formula, case, method, density of states N(E) averaged over approximately E_F ± 0.4 eV [states/eV per atom]
A15 Ti₃Sb, "neutral antisite Ti on the Sb sublattice, 32-atom cell", r2SCAN, 1.375